According to r2SCAN, Hf₂PtAl₃ [R3̄m, #166] has an occupation n_5d per Hf atom of 3.1, an occupied Hf 5d band centre relative to EF of -1.99 eV, an occupation n_5d per Pt atom of 8.9, an occupied Pt 5d band centre relative to EF of -4.36 eV, an occupation n_3p per Al atom of 2.4 and an occupied Al 3p band centre relative to EF of -3.75 eV.